## monoclinic HfO₂ in P2₁/c, No. 14, interstitial H atom neighboring an interstitial H atom (Hᵢ–Hᵢ), charge +1, spin 1/2, about C1 symmetry, nucleus: Hf with 7 O at 2.10 to 2.23 Å and 1 H at 2.37 Å, with the most spin
PBEsol on HSE06 geometries results
remark: this charge is never the stable one
N↑ − N↓ in the atom's Voronoi cell: 0.231 electrons

## GaP, Ga self-interstitial (Gaᵢ), charge 0, spin 1/2, about Cs symmetry, nucleus: P with 5 Ga at 2.37 to 2.62 Å, 2.43 Å from the atom with the most spin, mean of 2 alike
PBEsol on HSE06 geometries results
remark: this charge is never the stable one; the state is in doubt
N↑ − N↓ in the atom's Voronoi cell: 0.039 electrons

## β-Si3N4 in P63/m, Al on Si's site next to C on Si's site, charge 0, spin 1/2, about C1 symmetry, nucleus: Si with 4 N at 1.72 to 1.74 Å, 1.72 Å from the atom with the most spin, the lower in isotropic coupling's size of 2 such
HSE06 results
N↑ − N↓ in the atom's Voronoi cell: 0.011 electrons
s contribution to the site's PAW-sphere spin magnetisation: -0.003 electrons
p-projected spin magnetization within the atom's PAW sphere: -0.005 electrons
d-orbital spin population in the atom's PAW sphere: 0.010 electrons

## α-quartz SiO₂ in P3₂21, No. 154, Cr atom occupying a Si lattice site (Cr_Si), charge -1, spin 3/2, about C2 symmetry, nucleus: Si with 4 O at 1.58 to 1.63 Å, 3.16 Å from the atom with the most spin, mean of 2 alike
PBEsol on HSE06 geometries results
N↑ − N↓ in the atom's Voronoi cell: 0.011 electrons

## 4H-SiC in P63mc, vacancy of Si next to interstitial H, 4H polytype, charge 0, spin 3/2, on the hexagonal site of Si, about C3v symmetry, nucleus: Si with 4 C at 1.84 to 1.89 Å, 1.84 Å from the atom with the most spin, mean of 6 alike
r2SCAN on HSE06 geometries results
remark: a state with opposed spins is lower; not HSE06's ground state
N↑ − N↓ in the atom's Voronoi cell: 0.006 electrons

## Si, Sn on a lattice site neighboring a Si vacancy (Sn_Si–V_Si), charge -1, spin 1/2, about C2h symmetry, nucleus: Si with 3 Si at 2.34 to 2.40 Å and 1 Sn at 2.84 Å, with the most spin, mean of 4 alike
DD-PBE0 on HSE06 geometries results
remark: sensitive to the k-mesh
N↑ − N↓ in the atom's Voronoi cell: 0.146 electrons

## zinc blende SiGe in F-43m, No. 216, Si vacancy (V_Si), an ordered alloy, charge -3, spin 1/2, about C2v symmetry, nucleus: Si with 4 Ge at 2.41 to 2.47 Å, 2.47 Å from the atom with the most spin, mean of 2 alike
HSE06 results
N↑ − N↓ in the atom's Voronoi cell: 0.069 electrons
s contribution to the site's PAW-sphere spin magnetisation: 0.006 electrons
p-projected spin magnetization within the atom's PAW sphere: 0.021 electrons
d-orbital spin population in the atom's PAW sphere: 0.002 electrons

## zinc-blende GaAs in F-43m, F on As's site, charge +1, spin 1/2, about Cs symmetry, nucleus: F with 2 Ga at 2.04 to 2.05 Å, part of the defect, 3.13 Å from the atom with the most spin
HSE06 results
remark: this charge is never the stable one
N↑ − N↓ in the atom's Voronoi cell: 0.079 electrons
s contribution to the site's PAW-sphere spin magnetisation: 0.005 electrons
p-projected spin magnetization within the atom's PAW sphere: 0.009 electrons

## Si2N2O in Cmc21, N on O's site next to interstitial H, charge -1, spin 1/2, about Cs symmetry, nucleus: Si with 4 N at 1.70 to 1.82 Å, with the most spin, mean of 2 alike
HSE06 results
remark: this charge is never the stable one
N↑ − N↓ in the atom's Voronoi cell: 0.227 electrons
s contribution to the site's PAW-sphere spin magnetisation: 0.011 electrons
p-projected spin magnetization within the atom's PAW sphere: 0.046 electrons
d-orbital spin population in the atom's PAW sphere: 0.025 electrons

## rutile SnO2 in P42/mnm, interstitial O, charge +1, spin 1/2, about C1 symmetry, nucleus: Sn with 6 O at 1.96 to 2.10 Å, 2.09 Å from the atom with the most spin
PBEsol on HSE06 geometries results
N↑ − N↓ in the atom's Voronoi cell: 0.001 electrons

## β-Ga₂O₃, F atom occupying an O lattice site neighboring the Ga vacancy (F_O–V_Ga), charge -1, spin 1/2, on the Ga site with 4 O at a mean 1.84 Å and the O site with 3 Ga at a mean 1.91 Å, about Cs symmetry, nucleus: F with 2 Ga at 1.95 to 1.96 Å, part of the defect, 6.31 Å from the atom with the most spin
PBEsol on HSE06 geometries results
N↑ − N↓ in the atom's Voronoi cell: 0.000 electrons

## hexagonal La₂O₃, O vacancy neighboring the O vacancy (V_O–V_O), charge -3, spin 3/2, on the O site with 4 La at a mean 2.39 Å and the O site with 4 La at a mean 2.39 Å, about C2h symmetry, nucleus: La with 7 O at 2.37 to 2.78 Å, 3.8 Å from the atom with the most spin, mean of 2 alike
PBEsol on HSE06 geometries results
remark: the ground state is unsure
N↑ − N↓ in the atom's Voronoi cell: -0.037 electrons